When SiH₂CH₃* dissociation to CH₃* + SiH₂* on TaSi₂(101̄2)-Si is calculated with r2SCAN+rVV10//rev-vdW-DF2 (remark: the same calculation in rev-vdW-DF2 missed its lab check), the activation barrier from the adsorbed reactant is 1.06 eV.
When a Na-for-Al substitution in AlIn₃As₄ in P4̄3m, No. 215 (an ordered alloy) is calculated with hybrid DFT (HSE06) (remark: may be too deep; not converged with the cell's size; a charge may not be stable), the zero phonon line (electron capture at charge -1) is 0.53 eV, the relaxation energy (electron capture at charge -1) is 0.26 eV, the mean phonon energy (electron capture at charge -1) is 15 meV, the lower bound on the Huang Rhys factor (electron capture at charge -1) is 17.2 and the classical barrier to nonradiative capture (electron capture at charge -1) is 0.07 eV.
When SiClI₃ on Si-terminated C54-TiSi₂(111) is calculated with detailed balance with unit sticking on r2SCAN+rVV10//rev-vdW-DF2 (remark: the same calculation in rev-vdW-DF2 missed its lab check on binding energies), the log10 of the desorption rate constant in s⁻¹ (200 °C) is 10.7, the log10 of the desorption rate constant in s⁻¹ (300 °C) is 11.7 and the log10 of the desorption rate constant in s⁻¹ (400 °C) is 12.5.
We ran r2SCAN-D4//ωB97X-D3(BJ) on the gas-phase dissociative ionization e⁻ + BEt → B + C2H5⁺ + 2 e⁻ (remark: not checked against measurements) and found that its thermochemical threshold energy at 0 K is 11.77 eV.